Calculated properties

DFT (PBE) predicts that Mg2CdZn3O6 [C2] has an E_f of -1.73 eV per atom.
SevenNet-l3i5 (machine-learned potential) gives a nanosheet of Bi2OS2 an E_f of -0.59 eV per atom.
rSCAN gives SnGeSi2O8 [P1] an E_f of -2.33 eV per atom.
DFT (PBE) predicts that NiPd [R-3m, no. 166] (remark: doubtful: it includes the strain energy of another functional's geometry) has an E_f of 0.10 eV per atom.